Calculated properties

4H-SiC in P63mc, hexagonal, H–S complex (H_i–S_C), 4H polytype, charge +1, on the C site with 4 Si at 1.89 Å / r2SCAN (remark: such values missed their lab check) / initial-state C 1s core-level shift ΔEB with respect to the perfect crystal for the atom at 4.9 Å from the defect centre: 0.55 eV